alpha-Ga2O3 in R-3c, H on O's site, charge +1, no free-carrier scattering, 1e20 defects/cm³, averaged over directions / r2SCAN + T-matrix and Boltzmann transport (remark: this method missed its lab check on dopants that give free carriers; the defect's scattering is probably a little low) / lattice thermal conductivity at room temperature with defect scattering from force-constant changes only 15.2 W/m-K
4H-SiC, germanium substituting for silicon, 4H structure, h site of the Si sublattice, 1 × 10^20 charge-neutral defects per cm³ / PBEsol (partly with r2SCAN force constants) + T-matrix and Boltzmann transport (remark: the same calculation in r2SCAN missed its lab check) / phonon thermal conductivity normal to the c-axis at room temperature 221 W/m-K / phonon thermal conductivity parallel to the c-axis at room temperature 196 W/m-K
c-Si, nitrogen at a substitutional site, charge state +1, free-carrier scattering neglected / HSE06 (partly with r2SCAN force constants) + T-matrix and Boltzmann transport (remark: the same calculation in r2SCAN missed its lab check on dopants that give free carriers) / lattice contribution to the thermal conductivity at room temperature with 1 × 10¹⁷ defects per cm³ 174 W/m-K / lattice thermal conductivity (LTC) with 1 × 10^18 defects/cm^3 at room temperature 173 W/m-K / lattice heat conductivity for 1 × 10¹⁹ defects per cubic centimeter at room temperature 165 W/m-K / lattice thermal conductivity at room temperature for a defect concentration of 1 × 10²⁰ cm⁻³ 129 W/m-K / lattice part of the thermal conductivity at room temperature with 1 × 10²¹ defects per cm³ 74.8 W/m-K
wurtzite ZnO, fluorine interstitial, q = -1, defect density 1×10²⁰ cm⁻³, without phonon-carrier scattering, orientational average / HSE06 (partly with r2SCAN force constants) + T-matrix and Boltzmann transport (remark: the same calculation in r2SCAN missed its lab check on dopants that give free carriers; the defect's scattering is probably a little low) / lattice contribution to thermal conductivity at room temperature including boundary scattering with L_b = 20 nm 9.55 W/m-K / lattice contribution to thermal conductivity at room temperature including boundary scattering with L_b = 100 nm 18.1 W/m-K / lattice contribution to thermal conductivity at room temperature including boundary scattering with L_b = 1000 nm 30.2 W/m-K
monoclinic HfO2 in P21/c, Si on Hf's site, neutral, Si relaxed off the site, 1e20 defects/cm³, axes a < b < c / HSE06 (partly with r2SCAN force constants) + T-matrix and Boltzmann transport (remark: the same calculation in r2SCAN missed its lab check; the host's anharmonic force constants fit less well than usual) / lattice thermal conductivity κ_lat in the [100] direction at room temperature 9.86 W/m-K / b-axis lattice thermal conductivity κ_lat at room temperature 10.4 W/m-K / lattice contribution to the thermal conductivity normal to both the a and b axes at room temperature 8.63 W/m-K
zinc-blende InP, boron substituting for phosphorus, -2 charge state, 1 × 10²⁰ defects per cm³, excluding phonon scattering by free carriers / HSE06 (partly with r2SCAN force constants) + T-matrix and Boltzmann transport (remark: the same calculation in r2SCAN missed its lab check on dopants that give free carriers; the defect's scattering is probably a little low) / lattice thermal conductivity at room temperature with defect scattering from force-constant changes only 42.7 W/m-K
rutile SnO2, niobium substituting for tin, q = +1, defect density 1×10²⁰ cm⁻³, without phonon-carrier scattering, orientational average / PBEsol (partly with r2SCAN force constants) + T-matrix and Boltzmann transport (remark: the same calculation in r2SCAN missed its lab check on dopants that give free carriers; the defect's scattering is probably a little low; the change in the bonds probably reaches beyond the atoms calculated) / lattice thermal conductivity at room temperature with defect scattering from force-constant changes only 32.7 W/m-K
m-ZrO2, arsenic substituting for zirconium, q = -1, defect density 1×10²⁰ cm⁻³, without phonon-carrier scattering, orientational average / r2SCAN + T-matrix and Boltzmann transport (remark: this method missed its lab check on dopants that give free carriers; the defect's scattering is probably a little low; the host's anharmonic force constants fit less well than usual) / lattice thermal conductivity at room temperature with defect scattering from force-constant changes only 9.63 W/m-K
zinc-blende GaAs in F-43m, interstitial O, charge -2, no free-carrier scattering / PBEsol (partly with r2SCAN force constants) + T-matrix and Boltzmann transport (remark: the same calculation in r2SCAN missed its lab check on dopants that give free carriers; the defect's scattering is probably a little low) / lattice contribution to the thermal conductivity at room temperature with 1 × 10¹⁷ defects per cm³ 35.9 W/m-K / lattice thermal conductivity (LTC) with 1 × 10^18 defects/cm^3 at room temperature 35.5 W/m-K / lattice heat conductivity for 1 × 10¹⁹ defects per cubic centimeter at room temperature 32.1 W/m-K / lattice thermal conductivity at room temperature for a defect concentration of 1 × 10²⁰ cm⁻³ 20.3 W/m-K / lattice part of the thermal conductivity at room temperature with 1 × 10²¹ defects per cm³ 8.45 W/m-K
2H-AlN, scandium substituting for aluminum, defect charge q = 0, n_def = 1 × 10^20 cm^-3, orientation-averaged / r2SCAN + T-matrix and Boltzmann transport (remark: this method missed its lab check) / lattice thermal conductivity at room temperature with defect scattering from the mass difference only 272 W/m-K / lattice thermal conductivity at room temperature with defect scattering from force-constant changes only 238 W/m-K
zinc-blende InAs, chlorine substituting for arsenic, +2 charge state, 1 × 10²⁰ defects per cm³, excluding phonon scattering by free carriers / HSE06 (partly with r2SCAN force constants) + T-matrix and Boltzmann transport (remark: the same calculation in r2SCAN missed its lab check on dopants that give free carriers; the defect's scattering is probably a little low) / lattice contribution to thermal conductivity at room temperature including boundary scattering with L_b = 20 nm 2.52 W/m-K / lattice contribution to thermal conductivity at room temperature including boundary scattering with L_b = 100 nm 4.27 W/m-K / lattice contribution to thermal conductivity at room temperature including boundary scattering with L_b = 1000 nm 6.65 W/m-K
zinc-blende BP in F-43m, chromium substituting for boron, defect conc. 1E20/cm³, zero charge, 3 unpaired e⁻ / PBEsol (partly with r2SCAN force constants) + T-matrix and Boltzmann transport (remark: the same calculation in r2SCAN missed its lab check; leaves out scattering by the defect's spin or reorientation; rough, as its electronic state depends on the k-points; sensitive to a small gap between the defect's levels) / lattice thermal conductivity at room temperature with defect scattering from the mass difference only 219 W/m-K / lattice thermal conductivity at room temperature with defect scattering from force-constant changes only 96.3 W/m-K
ZnInGaO4 in R3m, calcium substituting for indium, ordered host, defect charge -1, defect density 1E20/cm³, carrier scattering of phonons omitted, direction-averaged / HSE06 (partly with r2SCAN force constants) + T-matrix and Boltzmann transport (remark: the same calculation in r2SCAN missed its lab check on dopants that give free carriers; the defect's scattering is probably a little low; the real, disordered material conducts heat much less well) / lattice thermal conductivity at room temperature with defect scattering from force-constant changes only 23.9 W/m-K
wurtzite GaN in P63mc, gadolinium substituting for gallium, neutral defect, directionally averaged / r2SCAN + T-matrix and Boltzmann transport (remark: this method missed its lab check) / lattice contribution to the thermal conductivity at room temperature with 1 × 10¹⁷ defects per cm³ 239 W/m-K / lattice thermal conductivity (LTC) with 1 × 10^18 defects/cm^3 at room temperature 230 W/m-K / lattice heat conductivity for 1 × 10¹⁹ defects per cubic centimeter at room temperature 187 W/m-K / lattice thermal conductivity at room temperature for a defect concentration of 1 × 10²⁰ cm⁻³ 96.7 W/m-K / lattice part of the thermal conductivity at room temperature with 1 × 10²¹ defects per cm³ 30.6 W/m-K
zinc-blende Ge0.5Si0.5, hafnium substituting for germanium, modeled as ordered, 1 x 10^20 uncharged defects per cm^3, with off-centering of the hafnium atom / PBEsol (partly with r2SCAN force constants) + T-matrix and Boltzmann transport (remark: the same calculation in r2SCAN missed its lab check; from a small supercell, whose images affect the defect strongly; the real, disordered material conducts heat much less well) / lattice contribution to thermal conductivity at room temperature including boundary scattering with L_b = 20 nm 6.16 W/m-K / lattice contribution to thermal conductivity at room temperature including boundary scattering with L_b = 100 nm 10.5 W/m-K / lattice contribution to thermal conductivity at room temperature including boundary scattering with L_b = 1000 nm 15.9 W/m-K
C in Fd-3m, interstitial W, neutral, 1e20 defects/cm³ / HSE06 (partly with r2SCAN force constants) + T-matrix and Boltzmann transport (remark: the same calculation in r2SCAN missed its lab check; from a small supercell, whose images affect the defect strongly) / lattice contribution to thermal conductivity at room temperature including boundary scattering with L_b = 20 nm 58.0 W/m-K / lattice contribution to thermal conductivity at room temperature including boundary scattering with L_b = 100 nm 141 W/m-K / lattice contribution to thermal conductivity at room temperature including boundary scattering with L_b = 1000 nm 234 W/m-K
diamond-cubic Ge in Fd-3m, carbon interstitial, q = +1, 1 unpaired spin, without phonon-carrier scattering / PBEsol (partly with r2SCAN force constants) + T-matrix and Boltzmann transport (remark: the same calculation in r2SCAN missed its lab check on dopants that give free carriers; leaves out scattering by the defect's spin or reorientation; rough, as its electronic state depends on the k-points; the host's gap nearly or wholly closes in this functional; the force constants are rough; sensitive to a small gap between the defect's levels) / lattice contribution to the thermal conductivity at room temperature with 1 × 10¹⁷ defects per cm³ 49.8 W/m-K / lattice thermal conductivity (LTC) with 1 × 10^18 defects/cm^3 at room temperature 49.0 W/m-K / lattice heat conductivity for 1 × 10¹⁹ defects per cubic centimeter at room temperature 43.4 W/m-K / lattice thermal conductivity at room temperature for a defect concentration of 1 × 10²⁰ cm⁻³ 27.4 W/m-K / lattice part of the thermal conductivity at room temperature with 1 × 10²¹ defects per cm³ 10.8 W/m-K
zinc-blende GaP in F-43m, fluorine substituting for phosphorus, 1E20 defects/cm3 of charge +2, F relaxes away from the ideal site, phonon scattering by carriers not included / r2SCAN + T-matrix and Boltzmann transport (remark: this method missed its lab check on dopants that give free carriers; the defect's scattering is probably a little low) / lattice thermal conductivity at room temperature with defect scattering from force-constant changes only 28.7 W/m-K
zinc-blende AlAs in F-43m, magnesium substituting for aluminum, -1 charge state, 1 × 10²⁰ defects per cm³, excluding phonon scattering by free carriers / HSE06 (partly with r2SCAN force constants) + T-matrix and Boltzmann transport (remark: the same calculation in r2SCAN missed its lab check on dopants that give free carriers; the defect's scattering is probably a little low) / lattice thermal conductivity at room temperature with defect scattering from force-constant changes only 53.9 W/m-K
cubic BAs, nitrogen substituting for arsenic, 1 × 10²⁰ neutral defects per cubic centimeter / PBEsol (partly with r2SCAN force constants) + T-matrix and Boltzmann transport (remark: the same calculation in r2SCAN missed its lab check) / lattice thermal conductivity at room temperature with defect scattering from the mass difference only 225 W/m-K / lattice thermal conductivity at room temperature with defect scattering from force-constant changes only 282 W/m-K
alpha-Al2O3, vacant O lattice site, neutral defect, directionally averaged / HSE06 (partly with r2SCAN force constants) + T-matrix and Boltzmann transport (remark: the same calculation in r2SCAN missed its lab check; a lower structure may have been missed; this charge state may not be the stable one) / lattice contribution to the thermal conductivity at room temperature with 1 × 10¹⁷ defects per cm³ 37.3 W/m-K / lattice thermal conductivity (LTC) with 1 × 10^18 defects/cm^3 at room temperature 37.3 W/m-K / lattice heat conductivity for 1 × 10¹⁹ defects per cubic centimeter at room temperature 36.9 W/m-K / lattice thermal conductivity at room temperature for a defect concentration of 1 × 10²⁰ cm⁻³ 33.6 W/m-K / lattice part of the thermal conductivity at room temperature with 1 × 10²¹ defects per cm³ 22.4 W/m-K
B3 AlP, zirconium substituting for aluminum, +1 charge state, 1 × 10²⁰ defects per cm³, excluding phonon scattering by free carriers / HSE06 (partly with r2SCAN force constants) + T-matrix and Boltzmann transport (remark: the same calculation in r2SCAN missed its lab check on dopants that give free carriers; from a small supercell, whose images affect the defect strongly) / lattice thermal conductivity at room temperature with defect scattering from the mass difference only 53.5 W/m-K
MgO in Fm-3m, C on O's site, neutral, 2 unpaired electrons / r2SCAN + T-matrix and Boltzmann transport (remark: this method missed its lab check; leaves out scattering by the defect's spin or reorientation; the change in the bonds probably reaches beyond the atoms calculated) / lattice contribution to the thermal conductivity at room temperature with 1 × 10¹⁷ defects per cm³ 53.8 W/m-K / lattice thermal conductivity (LTC) with 1 × 10^18 defects/cm^3 at room temperature 53.7 W/m-K / lattice heat conductivity for 1 × 10¹⁹ defects per cubic centimeter at room temperature 52.6 W/m-K / lattice thermal conductivity at room temperature for a defect concentration of 1 × 10²⁰ cm⁻³ 44.9 W/m-K / lattice part of the thermal conductivity at room temperature with 1 × 10²¹ defects per cm³ 24.6 W/m-K
zinc-blende GaSb in F-43m, hydrogen substituting for antimony, q = -2, H displaced from the lattice site on relaxation, similar to a vacancy–interstitial complex, without phonon–carrier scattering / r2SCAN + T-matrix and Boltzmann transport (remark: this method missed its lab check on dopants that give free carriers; the defect's scattering is probably a little low; rough, as it's largely extrapolated to long waves; rough, as an atom is too loosely held to be harmonic) / lattice part of the thermal conductivity at room temperature with 1 × 10²¹ defects per cm³ 2.61 W/m-K
β-Si3N4 in P63/m, Hf on Si's site, neutral, averaged over directions / HSE06 (partly with r2SCAN force constants) + T-matrix and Boltzmann transport (remark: the same calculation in r2SCAN missed its lab check; rough, as it's largely extrapolated to long waves; this method makes the pure crystal's conductivity far too high) / lattice part of the thermal conductivity at room temperature with 1 × 10²¹ defects per cm³ 16.4 W/m-K
bixbyite In2O3 in Ia-3, Mg on In's site, C2-symmetric In site, charge -1, no free-carrier scattering, 1e20 defects/cm³ / PBEsol (partly with r2SCAN force constants) + T-matrix and Boltzmann transport (remark: the same calculation in r2SCAN missed its lab check on dopants that give free carriers) / lattice thermal conductivity at room temperature with defect scattering from the mass difference only 12.3 W/m-K